{"compound": "NH2 adsorbed on H-terminated Si(111), with one H on each top Si atom", "system": "adsorbed as the whole molecule, 0.87 per square nanometre", "method": "rev-vdW-DF2//r2SCAN+rVV10", "remark": "not checked against measurements; at best metastable, as a reacted form is lower in r2SCAN+rVV10; a bond of the surface opens", "E_ads (negative for stable adsorption) [eV]": -1.34}
{"compound": "SiMe2(NMe2)2 adsorbed on α-cristobalite SiO2(101) with 4.9 single silanols per nm²", "system": "coverage 0.61 per nm², intact", "method": "r2SCAN+rVV10", "remark": "this method missed its lab check", "E_ads (negative for stable adsorption) [eV]": -1.03}
{"compound": "SiCl4 adsorbed on hydroxylated α-Al2O3(0001), with 5.1 terminal OH and 5.1 bridging OH per nm²", "system": "coverage 0.73 per nm², intact", "method": "ωB97M-V//r2SCAN+rVV10", "remark": "not checked against measurements; at best metastable, as a reacted form is lower in r2SCAN+rVV10", "E_ads (negative for stable adsorption) [eV]": -0.45}
{"compound": "SiH2(NEt2)2 adsorbed on chlorinated monoclinic HfO2(-111), with 2.3 terminal Cl and 6.9 bridging Cl per nm²", "system": "adsorbed as the whole molecule, 0.57 per square nanometre", "method": "rev-vdW-DF2//r2SCAN+rVV10", "remark": "not checked against measurements", "E_ads (negative for stable adsorption) [eV]": -0.60}